Calculated properties

- rhombohedral HgZr3C2Sb2 (R-3m, #166): r2SCAN meta-GGA net moment 0.0 μB/atom